First-principles data

Hf5TaC4N2 in P-3m1, neutral Hf vacancy (site 3 of 3), 36-atom cell
functional: r²SCAN+SOC
density of states within about 0.4 eV of the Fermi energy: 0.186 states/eV per atom

ordered PtS₀.₂Se₁.₆Te₀.₂ in P3m1
functional: rev-vdW-DF2
density of states within about 0.4 eV of the Fermi energy: 0.276 states/eV per atom